Within PBEsol ΔSCF on r2SCAN+rVV10 geometries, a C atom (bonded to H, 2 C and Mg; C-C 1.40 to 1.45 Å, C-Mg 2.50 Å) of intact adsorbed MgCp2 on bare α-Al2O3(0001) (coverage 0.73 per nm²) (remark: not checked against measurements; partly dissociated, with a bond stretched by over 18%) is found to have a C 1s core-level shift (CLS) referenced to the C atom with H, 2 C and Mg neighbors in an isolated MgCp2 molecule of -1.13 eV.
Within PBEsol ΔSCF on r2SCAN+rVV10 geometries, a C atom (bonded to 2 H and 2 C) of intact adsorbed EtCOOH on bare RuAl(110) (coverage 1.00 per nm²) (remark: not checked against measurements) is found to have a core-level C 1s binding-energy shift (relative to C bonded to 2 H and 2 C in gaseous EtCOOH, after adding the adsorbate-free surface's work function) of -1.53 eV.
A C atom (bonded to 3 H and C) of intact adsorbed Si(nPr)(OMe)3 on SiO₂ (amorphous, dried, strained and exposed Si, free OH: 1.4/nm²) (adsorbed at an areal density of 0.69/nm²) was studied in HSE06 ΔSCF on r2SCAN+rVV10 geometries (remark: not checked against measurements; one small patch, and a learned potential made the glass; the surface is metastable, as it has a lower form), where its core-level C 1s binding-energy shift (relative to C bonded to 3 H and C in gaseous Si(nPr)(OMe)3) equals 0.60 eV.
Within r2SCAN ΔSCF on r2SCAN+rVV10 geometries, a C atom (bonded to 2 H, O and C) of intact adsorbed EtOH on fluorinated monoclinic HfO₂(1̄11) surface (18.3 F/nm²) (adsorbed at an areal density of 0.76/nm²) (remark: not checked against measurements; the surface is metastable, as it has a lower form; a bond of the surface opens) is found to have a core-level C 1s binding-energy shift (relative to C bonded to 2 H, O and C in gaseous EtOH) of 0.53 eV, an initial-state part of the C 1s shift (relative to C bonded to 2 H, O and C in gaseous EtOH) of 1.73 eV and a final-state (screening) part of the C 1s shift (relative to C bonded to 2 H, O and C in gaseous EtOH) of -1.20 eV.